DFT results

Within HISS + one-dimensional multiphonon theory with HSE06 coupling, a Li(Ga)-V(O) pair in β-gallium(III) oxide (with the O site 3-coordinated by Ga (⟨d⟩ = 1.91 Å) and the Ga site 6-coordinated by O (⟨d⟩ = 2.00 Å), net spin moment 1 μ_B at q = -1, 0 μ_B at q = -2, q = -2 metastable) (remark: one charge is never the lowest (negative U); one vibration describes it poorly; the host also self-traps holes; other routes probably dominate; such values missed their lab check badly, and real capture can be far faster) is found to have a σp (direct multiphonon, 300 K, q = -2) of 2.3e-22 cm². Within r2SCAN meta-GGA, cleavage on the (100) plane of CdTe in F-43m (cut between atomic planes 1.64 Å apart, with Te outermost on one side and Cd on the other) (remark: not checked against measurements; may depend on the slab's thickness) is found to have a rigid decohesion energy (sum over both surfaces, no relaxation) of 2.28 J m-2 and an ideal work of separation per severed bond (no relaxation) of 1.52 eV.